formula	space group	method	remark	result
Nb2VMo	F-43m	PET-OMAD-S (machine-learned potential)	-	atomic volume 16 Å3/atom
cubic calcium ferrate(IV)	-	PBEsol+DMFT	-	largest persistent d-electron local moment in the paramagnet 3.607 μB; largest instantaneous d-shell moment m_inst 3.787 μB
AuIrSe2	R-3m	PBEsol	-	c13 89.74 GPa; c33 285.9 GPa; c44 13.88 GPa; Poisson's ratio (Hill) 0.377; polycrystalline longitudinal sound velocity 3.761 km s⁻¹; transverse acoustic velocity vT in polycrystalline form 1.670 km s⁻¹
Mg4ZnCd3Ga4	P-43m	PET-OMAD-S (machine-learned potential)	-	Hill-averaged shear modulus GH 12.04 GPa; E_VRH 33.33 GPa; c11 56.01 GPa; c12 43.93 GPa; c44 19.05 GPa; Poisson's ratio (Hill) 0.384
CdHg2Be2O5	R3m	r2SCAN	-	atomic volume 12 Å3/atom
InGaAl3As5	R3m	HSE06	-	calculated band-gap energy 1.3 eV
MgLaNi2As2	P-3m1	PBEsol	without LO-TO splitting	highest phonon wavenumber at q = 0 (without LO–TO splitting) 287 cm^-1
SrCaNCl	P63mc	DD-PBE0	-	calculated band-gap energy 3.9 eV